Calculated properties

clean InAs (110) facet, reaction Sn (adatom) + In (top layer) → Sn (top layer) + In (adatom) (incorporation of an adatom), cell cross-section 1.57 nm² parallel to the surface; rev-vdW-DF2//r2SCAN+rVV10 (remark: not checked against measurements); incorporation energy, with negative values meaning that incorporation is favored -0.54 eV
clean GaAs (110) facet, reaction Be (adatom) + Ga (top layer) → Be (top layer) + Ga (adatom) (incorporation of an adatom), cell cross-section 1.35 nm² parallel to the surface; RPBE//r2SCAN+rVV10 (remark: not checked against measurements); incorporation energy, with negative values meaning that incorporation is favored -1.22 eV